Relaxed structures from a DFT study of these cases:
- Si on Ga's site with added H near the interface of pseudomorphic Al0.25Ga0.75N on GaN(0001)
- Si on Ga's site near the interface of pseudomorphic Al0.25Ga0.75N on GaN(0001)

They can include metastable forms and reference structures, such as a clean host or a free molecule. Learned potentials proposed many of the starting structures, and made any amorphous part.

A periodic cell (Al20Ga139HN160Si, charge +1, net moment 1 μB), relaxed in HSE06:
321
Lattice="12.7344 0 0 0 11.0283 0 0 0 25.7721" pbc="T T T"
N 0.003 1.836 0.715
N 3.188 1.835 0.669
N 6.372 1.84 0.709
N 9.554 1.837 0.666
N 1.595 4.591 0.717
N 4.782 4.593 0.71
N 7.961 4.594 0.71
N 11.147 4.592 0.709
N 0.003 7.349 0.666
N 3.19 7.352 0.713
N 6.373 7.35 0.664
N 9.554 7.352 0.709
N 1.598 10.106 0.715
N 4.779 10.106 0.71
N 7.965 10.105 0.705
N 11.142 10.105 0.71
Ga 1.6 0.92 1.34
Ga 4.775 0.92 1.336
Ga 7.967 0.919 1.335
Ga 11.14 0.919 1.338
Ga 3.188 3.668 1.339
Ga 9.554 3.669 1.336
Ga 1.591 6.435 1.337
Ga 4.785 6.434 1.337
Ga 7.958 6.435 1.338
Ga 11.151 6.434 1.337
Ga 0.002 9.182 1.337
Ga 6.372 9.183 1.336
Ga 9.553 9.188 1.35
Ga 0.002 3.674 1.35
Ga 6.371 3.675 1.35
Ga 3.188 9.188 1.351
N 1.594 0.92 3.295
N 4.774 0.92 3.292
N 7.961 0.92 3.291
N 11.14 0.92 3.294
N -0.001 3.676 3.302
N 3.184 3.674 3.294
N 6.368 3.676 3.301
N 9.551 3.674 3.292
N 1.59 6.434 3.293
N 4.778 6.434 3.293
N 7.958 6.434 3.293
N 11.144 6.434 3.293
N -0.001 9.188 3.293
N 3.184 9.19 3.301
N 6.368 9.188 3.292
N 9.55 9.19 3.301
Ga -0.001 1.837 3.93
Ga 3.184 1.838 3.933
Ga 6.367 1.837 3.929
Ga 9.55 1.838 3.932
Ga 1.592 4.596 3.93
Ga 4.774 4.596 3.929
Ga 7.96 4.596 3.93
Ga 11.142 4.596 3.93
Ga 0 7.352 3.933
Ga 3.183 7.351 3.929
Ga 6.367 7.353 3.933
Ga 9.551 7.352 3.931
Ga 1.59 10.11 3.93
Ga 4.776 10.11 3.928
Ga 7.958 10.11 3.929
Ga 11.143 10.11 3.93
N 3.18 1.84 5.889
N 6.364 1.839 5.886
N 9.548 1.841 5.888
N 12.731 1.84 5.888
N 1.588 4.597 5.888
N 4.771 4.597 5.886
N 7.957 4.597 5.888
N 11.139 4.598 5.887
N 3.179 7.354 5.887
N 6.363 7.354 5.889
N 9.548 7.354 5.889
N 12.73 7.354 5.889
N 1.587 10.111 5.888
N 4.771 10.112 5.886
N 7.956 10.113 5.887
N 11.139 10.112 5.888
Ga 1.587 0.921 6.521
Ga 4.772 0.921 6.52
Ga 7.955 0.923 6.521
Ga 11.139 0.922 6.521
Ga 3.179 3.678 6.52
Ga 6.362 3.678 6.518
Ga 9.549 3.679 6.52
Ga 12.73 3.678 6.522
Ga 1.587 6.435 6.521
Ga 4.769 6.434 6.518
Ga 7.955 6.436 6.52
Ga 11.139 6.435 6.522
Ga 3.179 9.192 6.52
Ga 6.362 9.194 6.517
Ga 9.547 9.193 6.521
Ga 12.73 9.192 6.521
N 1.584 0.922 8.48
N 4.769 0.922 8.479
N 7.953 0.926 8.48
N 11.136 0.924 8.48
N 3.177 3.679 8.479
N 6.359 3.68 8.478
N 9.547 3.681 8.479
N 12.726 3.68 8.485
N 1.582 6.437 8.481
N 4.764 6.435 8.476
N 7.951 6.437 8.481
N 11.135 6.437 8.482
N 3.176 9.194 8.482
N 6.359 9.197 8.475
N 9.543 9.196 8.484
N 12.727 9.192 8.481
Ga 3.176 1.841 9.108
Ga 6.359 1.842 9.11
Ga 9.546 1.844 9.11
Ga 12.728 1.841 9.113
Ga 1.586 4.599 9.11
Ga 4.767 4.599 9.109
Ga 7.953 4.595 9.102
Ga 11.135 4.601 9.117
Ga 3.174 7.355 9.11
Ga 6.354 7.359 9.097
Ga 9.545 7.356 9.108
Ga 12.725 7.355 9.113
Ga 1.583 10.113 9.111
Ga 4.768 10.114 9.111
Ga 7.947 10.117 9.107
Ga 11.139 10.116 9.11
N 3.175 1.841 11.066
N 6.356 1.845 11.073
N 9.544 1.85 11.072
N 12.726 1.84 11.075
N 1.587 4.599 11.071
N 4.764 4.601 11.074
N 7.952 4.595 11.064
N 11.131 4.607 11.085
N 3.17 7.354 11.072
N 6.345 7.363 11.053
N 9.538 7.359 11.075
N 12.72 7.354 11.076
N 1.577 10.113 11.073
N 4.767 10.115 11.075
N 7.939 10.122 11.07
N 11.138 10.12 11.072
Ga 1.585 0.922 11.704
Ga 4.764 0.925 11.703
Ga 7.951 0.934 11.701
Ga 11.132 0.929 11.708
Ga 3.174 3.675 11.702
Ga 6.358 3.684 11.692
Ga 9.541 3.685 11.71
Ga 12.729 3.68 11.695
Ga 1.579 6.435 11.704
Ga 4.762 6.44 11.7
Ga 7.93 6.437 11.659
Ga 11.13 6.444 11.717
Ga 3.171 9.194 11.692
Ga 6.354 9.192 11.704
Ga 9.537 9.21 11.675
Ga 12.724 9.192 11.709
N 12.729 3.68 13.647
N 7.88 6.453 13.613
N 3.171 9.193 13.645
N 9.526 9.22 13.629
N 1.615 0.935 13.668
N 4.742 0.941 13.671
N 11.098 0.946 13.678
N 7.979 0.96 13.665
N 3.178 3.639 13.668
N 6.364 3.694 13.656
N 9.536 3.668 13.691
N 1.549 6.446 13.667
N 4.79 6.455 13.672
N 11.129 6.475 13.712
N 6.354 9.153 13.684
N 12.719 9.156 13.677
Ga 9.466 7.383 14.188
Al 3.176 1.836 14.267
Ga 12.731 1.838 14.281
Ga 6.358 1.855 14.278
Al 9.54 1.857 14.273
Ga 1.587 4.592 14.285
Ga 4.76 4.598 14.277
Ga 7.944 4.63 14.259
Ga 11.148 4.601 14.294
Al 6.346 7.348 14.253
Ga 3.168 7.358 14.275
Al 12.731 7.354 14.281
Ga 1.581 10.108 14.286
Ga 4.757 10.114 14.278
Ga 7.937 10.139 14.273
Ga 11.127 10.112 14.276
N 9.019 7.541 16.135
N 0.013 1.824 16.24
N 3.186 1.823 16.165
N 6.364 1.929 16.237
N 9.535 1.884 16.174
N 11.245 4.487 16.245
N 1.581 4.56 16.249
N 4.795 4.579 16.238
N 0.117 7.343 16.171
N 6.381 7.281 16.21
N 3.221 7.393 16.235
N 1.616 10.073 16.245
N 4.743 10.091 16.239
N 11.075 10.063 16.238
N 7.928 10.178 16.232
N 7.919 4.771 16.28
H 9.935 7.087 16.479
Ga 1.611 0.893 16.849
Ga 4.776 0.933 16.843
Ga 11.126 0.922 16.841
Al 6.351 3.713 16.845
Si 7.808 6.464 16.828
Al 3.182 9.188 16.845
Ga 6.357 9.207 16.845
Al 9.455 9.286 16.837
Ga 7.945 0.983 16.852
Al 0.052 3.605 16.853
Ga 3.191 3.643 16.85
Ga 9.582 3.712 16.861
Ga 1.665 6.42 16.86
Ga 4.75 6.413 16.863
Ga 12.726 9.164 16.855
Ga 11.449 6.279 16.957
N 7.92 6.461 18.609
N 0.023 3.65 18.743
N 6.376 3.683 18.727
N 3.192 9.183 18.736
N 9.548 9.183 18.712
N 1.637 0.923 18.805
N 4.755 0.937 18.798
N 7.995 0.943 18.804
N 11.112 0.93 18.797
N 3.197 3.627 18.805
N 9.561 3.646 18.803
N 1.59 6.439 18.814
N 4.815 6.443 18.807
N 0.005 9.139 18.809
N 6.37 9.154 18.79
N 11.25 6.404 18.89
Ga 0.014 1.821 19.419
Al 3.192 1.829 19.413
Ga 6.371 1.847 19.414
Al 9.556 1.833 19.408
Ga 1.601 4.577 19.424
Ga 4.784 4.584 19.421
Ga 7.959 4.585 19.384
Ga 9.596 7.349 19.355
Ga 3.199 7.36 19.428
Al 6.363 7.361 19.383
Ga 1.607 10.097 19.416
Ga 4.769 10.107 19.411
Ga 7.966 10.109 19.412
Ga 11.143 10.097 19.405
Ga 11.181 4.546 19.455
Al 0.049 7.35 19.453
N 3.194 1.831 21.299
N 9.557 1.836 21.292
N 7.936 4.588 21.332
N 6.391 7.343 21.263
N 0.026 7.352 21.326
N 9.555 7.375 21.313
N 0.009 1.863 21.37
N 6.376 1.876 21.363
N 1.57 4.568 21.376
N 4.817 4.572 21.367
N 11.187 4.555 21.392
N 3.201 7.385 21.375
N 1.635 10.085 21.369
N 4.754 10.086 21.363
N 7.999 10.087 21.357
N 11.116 10.082 21.358
Ga 1.611 0.916 21.979
Ga 4.777 0.92 21.977
Ga 7.974 0.92 21.972
Ga 11.14 0.916 21.975
Al 0.015 3.661 21.99
Ga 3.194 3.659 21.981
Al 6.378 3.677 21.968
Ga 9.554 3.661 21.976
Ga 1.604 6.428 21.992
Ga 4.801 6.434 21.971
Ga 7.966 6.437 21.969
Ga 11.163 6.43 21.963
Ga 0.01 9.183 21.985
Al 3.194 9.187 21.98
Ga 6.377 9.175 21.966
Al 9.558 9.179 21.958
N 9.557 9.18 23.85
N 1.634 0.935 23.93
N 4.75 0.935 23.927
N 8 0.933 23.923
N 11.112 0.934 23.926
N 3.194 3.632 23.931
N 9.552 3.633 23.925
N 0.01 3.669 23.875
N 6.379 3.675 23.857
N 1.569 6.447 23.938
N 4.823 6.451 23.922
N 7.934 6.45 23.916
N 11.181 6.45 23.918
N 6.374 9.144 23.917
N 0.006 9.15 23.933
N 3.191 9.187 23.868
Ga 0.006 1.836 24.538
Al 3.191 1.834 24.545
Ga 6.375 1.841 24.531
Al 9.556 1.834 24.542
Ga 1.597 4.586 24.542
Ga 4.79 4.59 24.532
Ga 7.961 4.591 24.535
Ga 11.153 4.589 24.53
Al 0.006 7.349 24.541
Al 6.377 7.349 24.541
Ga 3.195 7.355 24.536
Ga 9.559 7.353 24.532
Ga 1.604 10.104 24.539
Ga 4.78 10.103 24.533
Ga 7.971 10.1 24.527
Ga 11.141 10.102 24.532

A periodic cell (Al20Ga139HN160Si, charge +1, net moment 1 μB), relaxed in HSE06:
321
Lattice="12.7344 0 0 0 11.0283 0 0 0 25.7721" pbc="T T T"
N -0.001 1.84 0.711
N 3.183 1.838 0.666
N 6.367 1.841 0.709
N 9.55 1.839 0.664
N 1.589 4.594 0.71
N 4.777 4.595 0.708
N 7.956 4.595 0.71
N 11.143 4.595 0.708
N 3.184 7.354 0.709
N 6.367 7.352 0.665
N 9.55 7.354 0.71
N 12.733 7.352 0.664
N 1.593 10.108 0.71
N 4.774 10.108 0.709
N 7.96 10.108 0.708
N 11.139 10.108 0.71
Ga 1.596 0.922 1.337
Ga 4.77 0.922 1.336
Ga 7.963 0.922 1.335
Ga 11.136 0.922 1.336
Ga -0.001 3.676 1.349
Ga 3.183 3.671 1.336
Ga 6.366 3.676 1.35
Ga 9.55 3.671 1.337
Ga 1.586 6.436 1.336
Ga 4.779 6.436 1.337
Ga 7.953 6.436 1.338
Ga 11.147 6.436 1.337
Ga -0.001 9.185 1.336
Ga 3.183 9.19 1.349
Ga 6.366 9.185 1.337
Ga 9.55 9.191 1.35
N 1.593 0.92 3.293
N 4.773 0.92 3.292
N 7.96 0.92 3.292
N 11.14 0.92 3.293
N -0.001 3.676 3.3
N 3.183 3.674 3.292
N 6.366 3.676 3.301
N 9.55 3.674 3.293
N 1.589 6.435 3.292
N 4.777 6.434 3.293
N 7.956 6.434 3.294
N 11.143 6.434 3.293
N -0.001 9.188 3.292
N 3.183 9.19 3.3
N 6.366 9.188 3.293
N 9.55 9.19 3.301
Ga -0.001 1.837 3.93
Ga 3.183 1.838 3.933
Ga 6.367 1.837 3.93
Ga 9.55 1.838 3.933
Ga 1.592 4.596 3.93
Ga 4.774 4.596 3.93
Ga 7.959 4.596 3.93
Ga 11.141 4.596 3.93
Ga 0 7.352 3.933
Ga 3.183 7.352 3.93
Ga 6.366 7.353 3.934
Ga 9.55 7.351 3.93
Ga 1.59 10.11 3.93
Ga 4.775 10.11 3.93
Ga 7.957 10.11 3.93
Ga 11.143 10.11 3.93
N -0.001 1.838 5.888
N 3.183 1.838 5.89
N 6.367 1.838 5.888
N 9.55 1.838 5.89
N 1.592 4.596 5.888
N 4.774 4.596 5.888
N 7.959 4.595 5.889
N 11.142 4.595 5.888
N 0 7.352 5.89
N 3.183 7.352 5.888
N 6.366 7.353 5.89
N 9.55 7.352 5.889
N 1.591 10.109 5.888
N 4.775 10.11 5.888
N 7.958 10.11 5.888
N 11.142 10.11 5.888
Ga 1.591 0.919 6.521
Ga 4.775 0.919 6.522
Ga 7.958 0.919 6.523
Ga 11.142 0.919 6.521
Ga -0.001 3.676 6.521
Ga 3.183 3.677 6.522
Ga 6.366 3.676 6.521
Ga 9.55 3.676 6.521
Ga 1.592 6.434 6.522
Ga 4.774 6.433 6.521
Ga 7.958 6.433 6.521
Ga 11.142 6.433 6.521
Ga -0.001 9.191 6.522
Ga 3.183 9.19 6.522
Ga 6.366 9.192 6.521
Ga 9.55 9.191 6.521
N 1.591 0.919 8.48
N 4.775 0.918 8.482
N 7.958 0.919 8.483
N 11.142 0.919 8.481
N -0.001 3.676 8.484
N 3.184 3.677 8.482
N 6.365 3.676 8.483
N 9.551 3.676 8.481
N 1.592 6.434 8.482
N 4.774 6.433 8.481
N 7.958 6.434 8.482
N 11.142 6.433 8.481
N -0.001 9.191 8.482
N 3.184 9.19 8.485
N 6.367 9.192 8.481
N 9.55 9.192 8.483
Ga 0 1.836 9.111
Ga 3.183 1.838 9.11
Ga 6.366 1.837 9.113
Ga 9.551 1.838 9.11
Ga 1.593 4.596 9.112
Ga 4.774 4.597 9.114
Ga 7.959 4.594 9.108
Ga 11.141 4.596 9.113
Ga 0 7.352 9.111
Ga 3.184 7.351 9.115
Ga 6.364 7.354 9.106
Ga 9.552 7.353 9.108
Ga 1.59 10.11 9.112
Ga 4.777 10.11 9.115
Ga 7.957 10.11 9.115
Ga 11.143 10.11 9.113
N -0.001 1.833 11.073
N 3.184 1.837 11.069
N 6.366 1.837 11.077
N 9.55 1.84 11.072
N 1.595 4.597 11.074
N 4.774 4.599 11.08
N 7.96 4.595 11.071
N 11.138 4.598 11.079
N 3.185 7.348 11.08
N -0.001 7.352 11.072
N 6.364 7.354 11.066
N 9.552 7.352 11.072
N 1.589 10.11 11.074
N 4.78 10.109 11.079
N 7.955 10.109 11.081
N 11.143 10.111 11.077
Ga 1.593 0.919 11.705
Ga 4.773 0.92 11.707
Ga 7.96 0.921 11.705
Ga 11.14 0.921 11.707
Ga 0.002 3.674 11.689
Ga 3.182 3.673 11.705
Ga 6.367 3.677 11.694
Ga 9.548 3.675 11.704
Ga 1.589 6.434 11.708
Ga 4.779 6.437 11.712
Ga 7.955 6.436 11.682
Ga 11.143 6.437 11.705
Ga 0 9.189 11.706
Ga 3.183 9.191 11.695
Ga 6.366 9.184 11.712
Ga 9.55 9.191 11.695
N 0.002 3.673 13.641
N 7.928 6.451 13.646
N 3.184 9.19 13.648
N 1.622 0.935 13.67
N 4.749 0.934 13.675
N 7.988 0.938 13.671
N 11.107 0.938 13.675
N 3.184 3.64 13.671
N 6.371 3.682 13.657
N 9.54 3.65 13.681
N 1.56 6.452 13.676
N 4.817 6.455 13.69
N 11.161 6.456 13.682
N 6.37 9.142 13.69
N 9.547 9.184 13.658
N 12.732 9.156 13.672
Ga 0.001 1.837 14.281
Al 3.184 1.835 14.268
Ga 6.368 1.841 14.281
Al 9.546 1.843 14.268
Ga 1.59 4.592 14.281
Ga 4.771 4.593 14.28
Ga 7.953 4.615 14.261
Ga 11.15 4.591 14.268
Al 6.389 7.34 14.272
Ga 9.531 7.348 14.261
Ga 3.185 7.356 14.282
Al 12.731 7.355 14.269
Ga 1.593 10.108 14.282
Ga 4.774 10.105 14.282
Ga 7.959 10.114 14.281
Ga 11.141 10.108 14.281
N 3.188 1.829 16.166
N 6.378 1.9 16.241
N 9.537 1.865 16.169
N 12.732 1.862 16.24
N 1.564 4.576 16.24
N 4.799 4.578 16.239
N 11.191 4.567 16.22
N 6.51 7.271 16.221
N 3.207 7.384 16.243
N 12.712 7.351 16.169
N 1.623 10.083 16.241
N 4.765 10.073 16.243
N 7.986 10.105 16.24
N 11.093 10.075 16.242
N 7.906 4.731 16.268
N 9.408 7.333 16.268
Ga 1.6 0.916 16.845
Ga 4.777 0.923 16.843
Ga 7.963 0.937 16.849
Ga 11.127 0.923 16.843
Al 0.009 3.665 16.838
Ga 3.179 3.66 16.845
Al 6.351 3.698 16.843
Ga 9.565 3.689 16.847
Ga 1.585 6.434 16.843
Si 7.966 6.43 16.848
Ga 11.143 6.416 16.846
Al 3.188 9.188 16.843
Al 9.525 9.196 16.844
Ga 12.731 9.184 16.848
Ga 4.79 6.419 16.852
Ga 6.389 9.184 16.853
H 9.557 5.513 17.728
N 7.903 6.466 18.648
N 6.364 3.681 18.727
N 12.732 3.675 18.729
N 3.184 9.191 18.732
N 9.545 9.191 18.727
N 1.624 0.938 18.799
N 4.744 0.94 18.796
N 7.988 0.937 18.801
N 11.107 0.935 18.797
N 3.182 3.638 18.799
N 9.547 3.627 18.812
N 1.56 6.452 18.797
N 4.803 6.451 18.796
N 11.183 6.46 18.812
N 0 9.156 18.8
N 6.365 9.157 18.797
Ga 0 1.843 19.408
Al 3.182 1.838 19.406
Ga 6.364 1.845 19.41
Al 9.55 1.822 19.414
Ga 1.584 4.591 19.409
Ga 4.773 4.589 19.413
Ga 7.942 4.577 19.399
Ga 11.16 4.585 19.422
Al 0.014 7.362 19.413
Ga 3.178 7.364 19.409
Al 6.344 7.365 19.387
Ga 9.559 7.375 19.398
Ga 1.599 10.109 19.41
Ga 4.763 10.111 19.409
Ga 7.962 10.11 19.414
Ga 11.139 10.106 19.409
N 3.184 1.838 21.293
N 9.549 1.837 21.297
N 7.924 4.589 21.341
N 6.376 7.347 21.268
N 0.001 7.354 21.296
N 9.539 7.385 21.341
N 6.367 1.879 21.361
N 12.732 1.875 21.362
N 1.558 4.577 21.362
N 4.806 4.577 21.361
N 11.174 4.577 21.366
N 3.185 7.39 21.361
N 1.624 10.091 21.363
N 4.744 10.09 21.361
N 7.989 10.091 21.361
N 11.107 10.089 21.361
Ga 1.599 0.924 21.973
Ga 4.767 0.924 21.973
Ga 7.964 0.924 21.976
Ga 11.135 0.922 21.975
Al 0.002 3.674 21.975
Ga 3.181 3.666 21.973
Al 6.364 3.679 21.969
Ga 9.549 3.668 21.969
Ga 1.585 6.437 21.975
Ga 4.784 6.438 21.967
Ga 7.948 6.44 21.977
Ga 11.15 6.439 21.968
Ga 0 9.184 21.974
Al 3.183 9.191 21.973
Ga 6.366 9.18 21.967
Al 9.548 9.191 21.969
N 1.625 0.939 23.925
N 4.741 0.939 23.924
N 7.992 0.938 23.925
N 11.107 0.938 23.925
N 3.184 3.637 23.924
N 9.547 3.638 23.919
N -0.001 3.676 23.864
N 6.369 3.678 23.857
N 1.557 6.453 23.925
N 4.811 6.454 23.919
N 7.924 6.453 23.922
N 11.173 6.455 23.919
N 6.366 9.148 23.919
N -0.001 9.152 23.925
N 3.183 9.191 23.862
N 9.549 9.187 23.858
Ga -0.001 1.843 24.533
Al 3.183 1.838 24.541
Ga 6.366 1.844 24.532
Al 9.55 1.838 24.54
Ga 1.587 4.592 24.533
Ga 4.78 4.594 24.53
Ga 7.953 4.592 24.534
Ga 11.145 4.593 24.53
Al -0.001 7.353 24.539
Ga 3.184 7.358 24.531
Al 6.366 7.353 24.542
Ga 9.55 7.358 24.534
Ga 1.596 10.107 24.532
Ga 4.771 10.106 24.531
Ga 7.962 10.105 24.53
Ga 11.136 10.106 24.532

A periodic cell (Al20Ga139HN160Si), relaxed in HSE06:
321
Lattice="12.7344 0 0 0 11.0283 0 0 0 25.7721" pbc="T T T"
N 3.181 1.839 0.667
N 6.364 1.842 0.711
N 9.548 1.84 0.665
N 12.732 1.841 0.711
N 1.587 4.595 0.711
N 4.775 4.595 0.71
N 7.954 4.596 0.71
N 11.142 4.596 0.708
N 3.181 7.356 0.711
N 6.364 7.354 0.667
N 9.548 7.356 0.71
N 12.731 7.353 0.665
N 1.591 10.11 0.711
N 4.771 10.11 0.711
N 7.958 10.109 0.71
N 11.138 10.109 0.711
Ga 1.594 0.923 1.335
Ga 4.768 0.923 1.335
Ga 7.961 0.923 1.333
Ga 11.135 0.923 1.334
Ga 3.181 3.672 1.335
Ga 6.364 3.678 1.348
Ga 9.548 3.672 1.334
Ga 12.731 3.678 1.347
Ga 1.584 6.437 1.334
Ga 4.777 6.437 1.335
Ga 7.952 6.437 1.335
Ga 11.145 6.437 1.334
Ga 3.181 9.191 1.348
Ga 6.364 9.186 1.335
Ga 9.548 9.191 1.348
Ga 12.732 9.186 1.334
N 1.592 0.921 3.293
N 4.772 0.921 3.293
N 7.959 0.921 3.291
N 11.139 0.921 3.292
N 3.182 3.675 3.292
N 6.365 3.677 3.3
N 9.549 3.675 3.292
N 12.733 3.677 3.3
N 1.588 6.435 3.292
N 4.775 6.435 3.292
N 7.955 6.435 3.292
N 11.143 6.435 3.292
N -0.001 9.189 3.292
N 3.182 9.191 3.3
N 6.365 9.189 3.292
N 9.549 9.191 3.3
Ga 3.182 1.839 3.934
Ga 6.366 1.837 3.93
Ga 9.549 1.839 3.932
Ga 12.733 1.838 3.929
Ga 1.591 4.596 3.93
Ga 4.773 4.596 3.93
Ga 7.958 4.596 3.929
Ga 11.14 4.596 3.929
Ga -0.001 7.353 3.933
Ga 3.182 7.352 3.93
Ga 6.365 7.353 3.933
Ga 9.55 7.352 3.929
Ga 1.59 10.11 3.93
Ga 4.774 10.11 3.93
Ga 7.957 10.111 3.929
Ga 11.142 10.11 3.929
N 0 1.838 5.887
N 3.184 1.838 5.889
N 6.366 1.837 5.887
N 9.55 1.838 5.887
N 1.592 4.596 5.887
N 4.774 4.596 5.886
N 7.958 4.595 5.886
N 11.142 4.595 5.886
N 0.001 7.352 5.888
N 3.183 7.352 5.887
N 6.366 7.352 5.888
N 9.551 7.352 5.887
N 1.592 10.109 5.888
N 4.775 10.109 5.887
N 7.958 10.11 5.886
N 11.143 10.11 5.886
Ga 1.591 0.918 6.524
Ga 4.775 0.918 6.525
Ga 7.958 0.919 6.523
Ga 11.143 0.919 6.522
Ga 0 3.676 6.523
Ga 3.183 3.676 6.524
Ga 6.365 3.676 6.522
Ga 9.551 3.676 6.521
Ga 1.593 6.434 6.525
Ga 4.774 6.433 6.523
Ga 7.959 6.433 6.522
Ga 11.143 6.433 6.522
Ga 0 9.191 6.524
Ga 3.184 9.19 6.526
Ga 6.367 9.191 6.523
Ga 9.55 9.191 6.522
N 1.593 0.917 8.48
N 4.775 0.915 8.481
N 7.959 0.918 8.479
N 11.143 0.919 8.477
N 0.001 3.676 8.482
N 3.184 3.675 8.481
N 6.365 3.675 8.481
N 9.552 3.676 8.476
N 1.594 6.434 8.481
N 4.775 6.433 8.479
N 7.959 6.433 8.478
N 11.145 6.433 8.478
N 0.001 9.19 8.48
N 3.185 9.188 8.486
N 6.367 9.19 8.478
N 9.551 9.193 8.481
Ga 0.001 1.835 9.115
Ga 3.185 1.836 9.116
Ga 6.367 1.835 9.116
Ga 9.551 1.838 9.113
Ga 1.594 4.596 9.117
Ga 4.774 4.597 9.119
Ga 7.96 4.594 9.11
Ga 11.142 4.596 9.115
Ga 3.186 7.349 9.124
Ga 0.002 7.352 9.115
Ga 6.366 7.353 9.111
Ga 9.553 7.352 9.111
Ga 1.592 10.108 9.119
Ga 4.779 10.107 9.123
Ga 7.956 10.109 9.118
Ga 11.146 10.111 9.116
N 0.002 1.832 11.072
N 3.186 1.835 11.07
N 6.367 1.832 11.072
N 9.551 1.838 11.067
N 1.597 4.597 11.073
N 4.772 4.6 11.077
N 7.96 4.593 11.065
N 11.14 4.597 11.073
N 3.19 7.345 11.084
N 0.004 7.351 11.07
N 6.367 7.352 11.063
N 9.555 7.353 11.066
N 1.593 10.107 11.076
N 4.784 10.104 11.082
N 7.954 10.11 11.077
N 11.149 10.113 11.073
Ga 1.595 0.918 11.713
Ga 4.775 0.915 11.715
Ga 7.962 0.921 11.712
Ga 11.14 0.922 11.714
Ga 0.003 3.674 11.694
Ga 3.184 3.672 11.712
Ga 6.364 3.673 11.692
Ga 9.549 3.674 11.708
Ga 1.592 6.434 11.719
Ga 4.788 6.436 11.728
Ga 7.959 6.434 11.689
Ga 11.145 6.436 11.71
Ga 0.002 9.187 11.715
Ga 3.187 9.187 11.706
Ga 6.372 9.177 11.727
Ga 9.553 9.195 11.693
N 0.005 3.672 13.636
N 6.36 3.671 13.638
N 7.939 6.446 13.636
N 9.552 9.2 13.639
N 1.623 0.931 13.673
N 4.749 0.924 13.678
N 7.99 0.941 13.672
N 11.108 0.943 13.676
N 3.184 3.635 13.672
N 9.541 3.649 13.67
N 1.565 6.451 13.682
N 4.831 6.453 13.7
N 11.166 6.457 13.672
N 6.38 9.131 13.699
N 0 9.155 13.676
N 3.189 9.184 13.654
Ga 0.002 1.84 14.288
Al 3.186 1.83 14.276
Ga 6.367 1.839 14.287
Al 9.547 1.851 14.285
Ga 1.59 4.59 14.289
Ga 4.774 4.588 14.29
Ga 7.941 4.606 14.26
Ga 11.15 4.592 14.274
Ga 3.195 7.349 14.298
Al 6.417 7.324 14.319
Ga 9.536 7.364 14.261
Al 12.729 7.35 14.287
Ga 1.597 10.102 14.292
Ga 4.784 10.094 14.296
Ga 7.965 10.116 14.291
Ga 11.142 10.113 14.288
N 3.189 1.822 16.172
N 0.004 1.863 16.244
N 6.365 1.887 16.243
N 9.539 1.881 16.179
N 1.565 4.573 16.244
N 4.786 4.571 16.244
N 11.205 4.561 16.208
N 7.85 4.666 16.217
N 12.708 7.343 16.181
N 9.439 7.413 16.218
N 1.628 10.077 16.248
N 7.986 10.121 16.245
N 11.103 10.094 16.245
N 6.569 7.237 16.253
N 3.221 7.375 16.254
N 4.776 10.056 16.253
Ga 1.599 0.911 16.848
Ga 4.779 0.907 16.846
Ga 11.121 0.94 16.846
Al 0.004 3.67 16.836
Ga 3.176 3.659 16.849
Al 6.34 3.688 16.836
Ga 1.583 6.436 16.846
Al 3.196 9.179 16.848
Al 9.53 9.212 16.836
Ga 12.727 9.175 16.849
Ga 7.967 0.948 16.852
Ga 9.542 3.752 16.867
Si 8.149 6.325 16.928
Ga 4.839 6.42 16.855
Ga 11.082 6.407 16.866
Ga 6.415 9.14 16.856
H 9.436 5.582 17.496
N 6.362 3.683 18.73
N 12.726 3.679 18.732
N 7.868 6.486 18.723
N 3.181 9.193 18.74
N 9.543 9.19 18.73
N 1.621 0.94 18.805
N 4.74 0.942 18.803
N 7.984 0.938 18.809
N 11.104 0.936 18.805
N 3.177 3.639 18.806
N 9.54 3.618 18.831
N 1.557 6.454 18.804
N 4.795 6.452 18.808
N 11.189 6.472 18.829
N 0 9.159 18.806
N 6.36 9.163 18.808
Al 3.179 1.84 19.406
Al 9.546 1.829 19.416
Ga 12.728 1.848 19.406
Ga 6.364 1.851 19.407
Ga 1.577 4.593 19.407
Ga 4.774 4.592 19.41
Ga 7.95 4.595 19.4
Ga 11.139 4.597 19.406
Al 0.007 7.362 19.413
Ga 3.175 7.361 19.407
Al 6.335 7.37 19.399
Ga 9.547 7.36 19.398
Ga 1.596 10.11 19.409
Ga 4.763 10.113 19.408
Ga 7.96 10.109 19.41
Ga 11.133 10.105 19.405
N 3.18 1.84 21.297
N 9.546 1.835 21.306
N 0.001 7.357 21.304
N 6.363 7.354 21.288
N 6.364 1.88 21.366
N 12.729 1.877 21.366
N 1.554 4.578 21.366
N 4.802 4.579 21.367
N 7.919 4.589 21.354
N 11.17 4.579 21.367
N 3.18 7.392 21.367
N 9.537 7.389 21.354
N 1.621 10.094 21.368
N 4.739 10.094 21.367
N 7.986 10.093 21.367
N 11.105 10.09 21.365
Ga 1.595 0.926 21.97
Ga 4.764 0.927 21.97
Ga 7.961 0.925 21.973
Ga 11.132 0.923 21.971
Ga 3.178 3.669 21.97
Al 6.362 3.681 21.968
Ga 9.546 3.67 21.963
Al 12.729 3.678 21.97
Ga 1.582 6.439 21.972
Ga 4.778 6.44 21.968
Ga 7.943 6.443 21.973
Ga 11.146 6.441 21.963
Al 3.18 9.193 21.971
Ga 6.362 9.184 21.969
Al 9.545 9.191 21.968
Ga 12.731 9.185 21.972
N 1.623 0.941 23.927
N 4.738 0.941 23.927
N 7.988 0.94 23.929
N 11.105 0.94 23.928
N 3.18 3.638 23.927
N 9.545 3.639 23.922
N 6.365 3.679 23.862
N 12.73 3.678 23.864
N 1.555 6.454 23.929
N 4.807 6.455 23.926
N 7.92 6.455 23.927
N 11.172 6.456 23.922
N 3.18 9.192 23.865
N 6.363 9.151 23.926
N 9.547 9.19 23.862
N 12.731 9.153 23.929
Al 3.18 1.84 24.539
Ga 6.364 1.846 24.529
Al 9.547 1.84 24.536
Ga 12.731 1.845 24.53
Ga 1.584 4.594 24.53
Ga 4.777 4.595 24.528
Ga 7.951 4.594 24.529
Ga 11.142 4.595 24.525
Ga 3.18 7.359 24.53
Al 6.363 7.354 24.54
Ga 9.548 7.359 24.529
Al 12.73 7.354 24.537
Ga 1.593 10.109 24.53
Ga 4.768 10.109 24.529
Ga 7.96 10.107 24.529
Ga 11.134 10.108 24.529
